Computed values

With HSE06, we obtain for N₂TaTi₃ in Imm2 (remark: doubtful: it includes the strain energy of another functional's geometry) an energy of formation of -1.27 eV/atom.

With PBEsol, we obtain for AlAsGa₂InN₃ in Cm an energy of formation of -0.36 eV/atom.